DFT results

* loss of H⁺ and H2O from the neutral complex [WOF(OH)2(H2O)2] to form [WOF(OH)3]⁻ in water: ωB97M-V/C-PCM//B3LYP-D4 with no outer waters and a literature proton hydration energy (remark: the same calculation in ωB97M-V/SMD missed its lab check) pKa at 25 °C -1.1
* [Mg(C3H3O4)(H2O)4]⁺(aq) = [Mg(C3H2O4)(H2O)4](aq) + H⁺(aq), ligand, in any protonation state: malonate: LC-ωPBE-D3(BJ)/SMD//B3LYP-D4 with no outer waters and a literature proton hydration energy (remark: the same calculation in ωB97M-V/SMD missed its lab check; the method's mean absolute error on like measurements is 4.1 log units) pKa at 25 °C 3.1
* deprotonation of [Hg(C3H3O4)(OH)(H2O)2] to [Hg(C3H2O4)(OH)(H2O)2]⁻ and H⁺ in aqueous solution, ligand, in any protonation state: malonate: PBE0-D3(BJ)/SMD//B3LYP-D4 with 12 explicit outer waters (remark: the same calculation in ωB97M-V/SMD missed its lab check; the method's mean absolute error on like measurements is 2.2 log units; a structure keeps a stray imaginary mode) pKa at 25 °C 3.3
* reaction [B(C4H4O6)(OH)] + H2O ⇌ [B(C4H4O6)(OH)2]⁻ + H⁺ in aqueous solution, ligand, in any protonation state: L-tartrate: LC-ωPBE-D3(BJ)/SMD//B3LYP-D4 with no outer waters and a literature proton hydration energy (remark: the same calculation in ωB97M-V/SMD missed its lab check; the method's mean absolute error on like measurements is 4.1 log units) pKa at 25 °C 1.1
* [Ce(C6H6O7)(H2O)6]⁺(aq) = [Ce(C6H5O7)(H2O)6](aq) + H⁺(aq), ligand, in any protonation state: citrate: ωB97M-V/SMD//B3LYP-D4 with no outer waters and a literature proton hydration energy (remark: this method missed its lab check; the method's mean absolute error on like measurements is 4.1 log units) pKa at 25 °C 3.3, standard Gibbs energy of reaction at 25 °C 19.0 kJ/mol
* deprotonation of [Mg(C3H2O4)(H2O)4] to [Mg(C3H2O4)(OH)(H2O)3]⁻ and H⁺ in aqueous solution, ligand, in any protonation state: malonate: PBE0-D3(BJ)/SMD//B3LYP-D4 with 12 explicit outer waters (remark: the same calculation in ωB97M-V/SMD missed its lab check; the method's mean absolute error on like measurements is 2.2 log units) pKa at 25 °C 8.7
* the aqueous equilibrium [Co(C5H7O2)(H2O)4]²⁺ ⇌ [Co(C5H7O2)(OH)(H2O)3]⁺ + H⁺, ligand, in any protonation state: acetylacetonate: r2SCAN-D4/SMD//B3LYP-D4 with no outer waters and a literature proton hydration energy (remark: the same calculation in ωB97M-V/SMD missed its lab check; the method's mean absolute error on like measurements is 4.0 log units) pKa at 25 °C -0.2
* aqueous equilibrium [Ce(C6H4O2)2(H2O)4]⁻ ⇌ [Ce(C6H4O2)2(OH)(H2O)]²⁻ + 2 H2O + H⁺, ligand, in any protonation state: catecholate: LC-ωPBE-D3(BJ)/SMD//B3LYP-D4 with no outer waters and a literature proton hydration energy (remark: the same calculation in ωB97M-V/SMD missed its lab check; the method's mean absolute error on like measurements is 4.1 log units) pKa at 25 °C 12.8
* the aqueous equilibrium [Zr(C2H3O2)2(OH)2(H2O)] ⇌ [Zr(C2H3O2)2(OH)3]⁻ + H⁺, ligand, in any protonation state: acetate: r2SCAN-D4/SMD//B3LYP-D4 with 12 explicit outer waters (remark: the same calculation in ωB97M-V/SMD missed its lab check; the method's mean absolute error on like measurements is 2.6 log units) pKa at 25 °C 3.5
* deprotonation of [Zr(C2H4NO2)2(OH)2(H2O)] to [Zr(C2H4NO2)2(OH)3]⁻ and H⁺ in aqueous solution, ligand, in any protonation state: glycinate: r2SCAN-D4/SMD//B3LYP-D4 with no outer waters and a literature proton hydration energy (remark: the same calculation in ωB97M-V/SMD missed its lab check; the method's mean absolute error on like measurements is 4.0 log units) pKa at 25 °C 6.3
* the aqueous equilibrium [Au(HSO4)(H2O)] ⇌ [Au(SO4)(H2O)]⁻ + H⁺, ligand, in any protonation state: sulfate: LC-ωPBE-D3(BJ)/SMD//B3LYP-D4 with no outer waters and a literature proton hydration energy (remark: the same calculation in ωB97M-V/SMD missed its lab check; the method's mean absolute error on like measurements is 4.1 log units) pKa at 25 °C -0.8
* solution-phase equilibrium [Hg(NH2OH)(H2O)5]²⁺ ⇌ [Hg(NH2OH)(OH)(H2O)2]⁺ + H⁺ + 2 H2O (solvent: water), ligand, in any protonation state: hydroxylamine: LC-ωPBE-D3(BJ)/SMD//B3LYP-D4 with no outer waters and a literature proton hydration energy (remark: the same calculation in ωB97M-V/SMD missed its lab check; the method's mean absolute error on like measurements is 4.1 log units) pKa at 25 °C -2.0
* [Pt(NO3)(H2O)3]⁺(aq) = [Pt(NO3)(OH)(H2O)2](aq) + H⁺(aq), ligand, in any protonation state: nitrate: ωB97M-V/SMD//B3LYP-D4 with no outer waters and a literature proton hydration energy (remark: this method missed its lab check; the method's mean absolute error on like measurements is 4.1 log units) pKa at 25 °C -1.6, standard Gibbs energy of reaction at 25 °C -9.1 kJ/mol
* [Cr(C2H8N2)(H2O)4]3+ = [Cr(C2H8N2)(OH)(H2O)3]2+ + H+ (aqueous), ligand, in any protonation state: ethylenediamine: LC-ωPBE-D3(BJ)/SMD//B3LYP-D4 with no outer waters and a literature proton hydration energy (remark: the same calculation in ωB97M-V/SMD missed its lab check; the method's mean absolute error on like measurements is 4.1 log units) pKa at 25 °C -0.9
* [Ce(C4H5O6)(H2O)6]3+ = [Ce(C4H4O6)(H2O)6]2+ + H+ (aqueous), ligand, in any protonation state: L-tartrate: PBE0-D3(BJ)/SMD//B3LYP-D4 with 12 explicit outer waters (remark: the same calculation in ωB97M-V/SMD missed its lab check; the method's mean absolute error on like measurements is 2.2 log units) pKa at 25 °C -4.6
* [Pb(H2PO4)(H2O)4]⁺(aq) = [Pb(HPO4)(H2O)4](aq) + H⁺(aq), ligand, in any protonation state: phosphate: ωB97M-V/SMD//B3LYP-D4 with no outer waters and a literature proton hydration energy (remark: this method missed its lab check; the method's mean absolute error on like measurements is 4.1 log units) pKa at 25 °C 3.2, standard Gibbs energy of reaction at 25 °C 18.0 kJ/mol
* loss of H⁺ and H2O from the neutral complex [FeCl3(H2O)3] to form [FeCl3(OH)(H2O)]⁻ in water: PBE0-D3(BJ)/SMD//B3LYP-D4 with 12 explicit outer waters (remark: the same calculation in ωB97M-V/SMD missed its lab check; the method's mean absolute error on like measurements is 2.2 log units) pKa at 25 °C 4.1
* [Mn(C3H3O4)(H2O)4]⁺(aq) = [Mn(C3H2O4)(H2O)4](aq) + H⁺(aq), ligand, in any protonation state: malonate: ωB97M-V/C-PCM//B3LYP-D4 with no outer waters and a literature proton hydration energy (remark: the same calculation in ωB97M-V/SMD missed its lab check) pKa at 25 °C 1.1
* the aqueous equilibrium [Cd(C2HO4)(H2O)5]⁺ ⇌ [Cd(C2O4)(H2O)4] + H2O + H⁺, ligand, in any protonation state: oxalate: r2SCAN-D4/SMD//B3LYP-D4 with no outer waters and a literature proton hydration energy (remark: the same calculation in ωB97M-V/SMD missed its lab check; the method's mean absolute error on like measurements is 4.0 log units) pKa at 25 °C 1.2
* the aqueous equilibrium [La(NH2OH)(H2O)7]³⁺ ⇌ [La(NH2OH)(OH)(H2O)6]²⁺ + H⁺, ligand, in any protonation state: hydroxylamine: ωB97M-V/SMD//B3LYP-D4 with 12 explicit outer waters (remark: this method missed its lab check; the method's mean absolute error on like measurements is 1.6 log units) pKa at 25 °C 10.0, standard Gibbs energy of reaction at 25 °C 57.0 kJ/mol
* deprotonation of [Zr(C2O4)2(H2O)4] to [Zr(C2O4)2(OH)(H2O)3]⁻ and H⁺ in aqueous solution, ligand, in any protonation state: oxalate: r2SCAN-D4/SMD//B3LYP-D4 with 12 explicit outer waters (remark: the same calculation in ωB97M-V/SMD missed its lab check; the method's mean absolute error on like measurements is 2.6 log units) pKa at 25 °C 3.2
* [Pt(C2H3O2)(H2O)3]⁺(aq) = [Pt(C2H3O2)(OH)(H2O)2](aq) + H⁺(aq), ligand, in any protonation state: acetate: PBE0-D3(BJ)/SMD//B3LYP-D4 with 12 explicit outer waters (remark: the same calculation in ωB97M-V/SMD missed its lab check; the method's mean absolute error on like measurements is 2.2 log units) pKa at 25 °C 0.9
* deprotonation of [WO2(C2H4O2)2(OH)2] to [WO2(C2H3O2)2(OH)(H2O)]⁻ and H⁺ in aqueous solution, ligand, in any protonation state: acetate: ωB97M-V/C-PCM//B3LYP-D4 with no outer waters and a literature proton hydration energy (remark: the same calculation in ωB97M-V/SMD missed its lab check) pKa at 25 °C -0.2
* the aqueous equilibrium [Co(C2H7O7P2)(H2O)4]²⁺ ⇌ [Co(C2H6O7P2)(H2O)4]⁺ + H⁺, ligand, in any protonation state: 1-hydroxyethane-1,1-diphosphonate: ωB97M-V/C-PCM//B3LYP-D4 with no outer waters and a literature proton hydration energy (remark: the same calculation in ωB97M-V/SMD missed its lab check) pKa at 25 °C -12.3
* the aqueous equilibrium [Sc(C2O4)(H2O)5]⁺ ⇌ [Sc(C2O4)(OH)(H2O)4] + H⁺, ligand, in any protonation state: oxalate: ωB97M-V/C-PCM//B3LYP-D4 with no outer waters and a literature proton hydration energy (remark: the same calculation in ωB97M-V/SMD missed its lab check) pKa at 25 °C 0.1
* loss of H⁺ and H2O from the neutral complex [FeCl2(H2O)4] to form [FeCl2(OH)(H2O)2]⁻ in water: ωB97M-V/C-PCM//B3LYP-D4 with no outer waters and a literature proton hydration energy (remark: the same calculation in ωB97M-V/SMD missed its lab check) pKa at 25 °C 7.1
* the aqueous equilibrium [Au(C3H3O4)(H2O)3]²⁺ ⇌ [Au(C3H3O4)(OH)(H2O)2]⁺ + H⁺, ligand, in any protonation state: malonate: ωB97M-V/SMD//B3LYP-D4 with 12 explicit outer waters (remark: this method missed its lab check; the method's mean absolute error on like measurements is 1.6 log units; a species may have a lower form) pKa at 25 °C -3.7, standard Gibbs energy of reaction at 25 °C -21.3 kJ/mol
* [VO(C6H7O7)(OH)(H2O)]⁺(aq) = [VO(C6H6O7)(OH)(H2O)](aq) + H⁺(aq), ligand, in any protonation state: citrate: PBE0-D3(BJ)/SMD//B3LYP-D4 with 12 explicit outer waters (remark: the same calculation in ωB97M-V/SMD missed its lab check; the method's mean absolute error on like measurements is 2.2 log units) pKa at 25 °C -2.3
* the aqueous equilibrium [Mn(C4H4O6)(H2O)3] ⇌ [Mn(C4H3O6)(H2O)3]⁻ + H⁺, ligand, in any protonation state: L-tartrate: PBE0-D3(BJ)/SMD//B3LYP-D4 with 12 explicit outer waters (remark: the same calculation in ωB97M-V/SMD missed its lab check; the method's mean absolute error on like measurements is 2.2 log units) pKa at 25 °C 5.9
* loss of H⁺ and H2O from the neutral complex [Ta(H2PO4)2(OH)3(H2O)] to form [Ta(HPO4)(H2PO4)(OH)3]⁻ in water, ligand, in any protonation state: phosphate: ωB97M-V/SMD//B3LYP-D4 with 12 explicit outer waters (remark: this method missed its lab check; the method's mean absolute error on like measurements is 1.6 log units) pKa at 25 °C 0.9, standard Gibbs energy of reaction at 25 °C 5.2 kJ/mol
* acid dissociation [Au(C3H3O4)(OH)]⁻ ⇌ [Au(C3H2O4)(OH)]²⁻ + H⁺ in aqueous solution, ligand, in any protonation state: malonate: PBE0-D3(BJ)/SMD//B3LYP-D4 with 12 explicit outer waters (remark: the same calculation in ωB97M-V/SMD missed its lab check; the method's mean absolute error on like measurements is 2.2 log units) pKa at 25 °C 2.7
* dissociation of aqueous [La(C2H3O2)(H2O)8]²⁺ into [La(C2H3O2)(OH)(H2O)7]⁺ and H⁺, ligand, in any protonation state: acetate: r2SCAN-D4/SMD//B3LYP-D4 with no outer waters and a literature proton hydration energy (remark: the same calculation in ωB97M-V/SMD missed its lab check; the method's mean absolute error on like measurements is 4.0 log units) pKa at 25 °C 12.0